Q: What does r2SCAN meta-GGA give for WPd3Cu2 in P4/mmm (+1% biaxial strain in the (001) plane)?
A: The density of states within about 0.2 eV of the Fermi energy is 0.527 states/eV per atom, the strain energy is 1.288 meV/atom and the mean biaxial stress (tension positive) is 1.452 GPa.

Task: estimate the DFT (PBEsol) result for Hf2Pd2SiGe3 in Amm2.
Answer: density of states within about 0.2 eV of the Fermi energy 0.368 states/eV per atom

Task: estimate the BLYP result for Co2Cu3Mo3 in P-62m.
Answer: density of states within about 0.2 eV of the Fermi energy 1.043 states/eV per atom

Q: What does DFT (PBEsol) give for Al3Ni in Pmmm ((001)-plane biaxial strain: +1.6%, cell clamped out of plane)?
A: The density of states within about 0.2 eV of the Fermi energy is 0.408 states/eV per atom, the Fermi-surface average of vF is 7.654 10⁵ m/s, the strain energy is 5.578 meV/atom and the mean biaxial stress (tension positive) is 3.793 GPa.

Task: estimate the vdW-DF3-opt2 result for CrMo3C2N2 in P-6m2.
Answer: density of states within about 0.2 eV of the Fermi energy 0.377 states/eV per atom

Task: estimate the DFT (PBEsol) result for RhSn5U in P4/mmm.
Answer: density of states within about 0.2 eV of the Fermi energy 1.437 states/eV per atom, DOS spin polarization near EF 54.78 % and maximum local spin moment 2.142 Bohr magnetons

Task: estimate the DFT (PBEsol) result for LiNbRu2 in Fm-3m.
Answer: density of states within about 0.2 eV of the Fermi energy 0.844 states/eV per atom, Fermi-surface average of vF 3.728 10⁵ m/s, G_Hill 67.88 GPa, E_VRH 182.9 GPa, elastic tensor component C11 291.8 GPa and elastic tensor component C12 154.1 GPa

Task: estimate the r2SCAN meta-GGA result for Hf3In in P63/mmc.
Answer: density of states within about 0.2 eV of the Fermi energy 0.716 states/eV per atom

Task: estimate the DFT (PBEsol) result for Ir5Al in P4/mmm.
Answer: density of states within about 0.2 eV of the Fermi energy 1.166 states/eV per atom

Task: estimate the DFT (PBEsol) result for Cu4In3Sn3 in P3m1 (fixed Au4In3Sn3 cell) (remark: doubtful).
Answer: density of states within about 0.2 eV of the Fermi energy 0.378 states/eV per atom

Task: estimate the DFT-LDA result for Ge6MoV2 in C222.
Answer: density of states within about 0.2 eV of the Fermi energy 0.529 states/eV per atom

Q: What does DFT (PBEsol) give for MnFe2Co in I4/mmm (remark: doubtful)?
A: The density of states within about 0.2 eV of the Fermi energy is 0.986 states/eV per atom, the Fermi-surface average of vF is 2.587 10⁵ m/s, the DOS spin polarization near EF is 5.37 %, the G_Hill is 138.5 GPa, the E_VRH is 333.1 GPa and the elastic tensor component C11 is 293.4 GPa.